* otherwise H-covered Si(001)-2×1, band of the Ge-H stretch of GeH bonded to Ge and two Si (one mode per cell) at the reacting site after the step SnH4(g) → SnH3* + H* (at the two atoms of one dimer (bare Ge and bare Ge)), 2.4 nm² cell: DFT-PBEsol (remark: the product may have lower forms) d_avg of the bonds involved in the stretching mode 1.547 angstrom
* α-cristobalite SiO2(101) with 4.9 single silanols per nm², band of the antisymmetric Hf-Cl stretch of Cl bonded to Hf (one mode per cell) at the reacting site before the step O-HfCl3* + NH3 → O-HfCl2(NH2)* + HCl (earlier: HfCl4 binds at O-H and loses Cl as HCl), 1.6 nm² cell: r²SCAN+rVV10 d_avg of the bonds involved in the stretching mode 2.367 angstrom, longitudinal Cartesian force constant between the bonded atoms 12.0 eV/Å²